Calculated properties

Cd₄SSe₂Te (space group P3m1) (under biaxial strain of +1% in the (0001) plane) was studied in GGA-PBE, where its cell volume per atom equals 30 Å3/atom. Al4P2AsSb (space group Pmm2) (at 1.5 GPa) was studied in GGA-PBE, where its cell volume per atom equals 23 Å3/atom. Within r2SCAN+SOC, CuAu-ordered AsGa₂Sb (under biaxial strain of +2.4% in the (001) plane) is found to have a cell volume per atom of 26 Å3/atom. Sn2SiGe3 (space group Imm2) was studied in GGA-PBEsol, where its cell volume per atom equals 26 Å3/atom.